Simulation summary

[optB88-vdW] Ni4GeSi3 (R3, No. 146), point defect Pd(Ni) (next to 1 Ge, 6 Ni and 6 Si), doped with 25% palladium: average DOS within approximately ±0.4 eV of the Fermi level = 0.393 states/eV per atom
[revPBE] Ti2TaVSi8 (C222): average DOS within approximately ±0.4 eV of the Fermi level = 0.313 states/eV per atom
[GFN1-xTB (tight binding)] TaW2MoS8 (P-6m2, No. 187), point defect Te(S) (site 4 of 4), substituted fraction x = 1/24: average DOS within approximately ±0.4 eV of the Fermi level = 0.248 states/eV per atom
[r2SCAN meta-GGA] Sr3Mg3N4 (P2/m, No. 10) (remark: doubtful): average DOS within approximately ±0.4 eV of the Fermi level = 0.031 states/eV per atom
[DFT-LDA] iridium (Cmcm, No. 63): average DOS within approximately ±0.4 eV of the Fermi level = 1.234 states/eV per atom
[DFT-LDA] Ti3CoPd2Ge3 (Amm2, No. 38): average DOS within approximately ±0.4 eV of the Fermi level = 0.756 states/eV per atom
[DFT (PBEsol)] CoNiSi2 (Pmc21, No. 26), neutral point defect V(Si) (next to 4 Co, 2 Ni and 2 Si), 32-atom supercell: average DOS within approximately ±0.4 eV of the Fermi level = 0.437 states/eV per atom
[r2SCAN meta-GGA] C15 HfZn2 (Fd-3m, No. 227): average DOS within approximately ±0.4 eV of the Fermi level = 0.872 states/eV per atom